Calculations on BiFrPb (Imm2) with r²SCAN yield an atomic volume of 45.9 Å³/atom.